DFT-HSE06 run on barium zirconium borate (space group R-3, No. 148) finished: computed Eg (direct) = 6.16 eV, mass density = 4.35 g cm⁻³, decomposition energy (negative if stable) = -25 meV atom⁻¹
HSE06+D3 run on Mn2CaP2 (space group P-3m1, No. 164) finished: computed Eg (direct) = 2.09 eV, mass density = 3.64 g cm⁻³
r2SCAN0 run on YLuCl6 (space group R-3, No. 148) finished: computed Eg (direct) = 7.36 eV, mass density = 3.58 g cm⁻³, decomposition energy (negative if stable) = 19 meV atom⁻¹
DFT-r2SCAN run on lithium zinc vanadate (space group I2_12_12_1, No. 24) finished: computed Eg (direct) = 3.57 eV
DFT-HSE06 run on AlLiCs2F6 (space group Fm-3m, No. 225) finished: computed Eg (direct) = 9.28 eV, mass density = 4.41 g cm⁻³, decomposition energy (negative if stable) = 91 meV atom⁻¹
DFT-HSE06 run on Be2PN3 (space group Cmc2_1, No. 36) finished: computed Eg (direct) = 5.19 eV, mass density = 3.26 g cm⁻³
r2SCANh run on Pb2BaTeO6 (space group Cm, No. 8) finished: computed Eg (direct) = 3.65 eV, mass density = 8.04 g cm⁻³
DFT-HSE06 run on CaZnC2O6 (space group R32, No. 155) finished: computed Eg (direct) = 6.34 eV